DFT results

## Ga3AlN4 [P3m1]
PET-MAD-S 1.6 (machine-learned potential) results
volume: 11.1 Å³/atom

## Ga3AlP3N [No. 25]
r²SCAN results
volume: 17.5 Å³/atom

## Zr2CoAl8 [P4/mmm]
r²SCAN results
volume: 16.4 Å³/atom

## Hf2TaMoS4Se4 [No. 12]
r2SCAN+rVV10 results
remark: not the ground state
volume: 22.5 Å³/atom

## InAl3Ga2N6 [No. 8], under biaxial strain of -3% in the (001) plane
r²SCAN results
volume: 11.0 Å³/atom

## GeSi3 [No. 115]
rSCAN results
volume: 20.7 Å³/atom

## CsPbAlCl6 [P312]
GGA-PBEsol results
volume: 33.8 Å³/atom

## Sc8CuRuRh2 [No. 139]
PET-MAD-S 1.6 (machine-learned potential) results
volume: 19.4 Å³/atom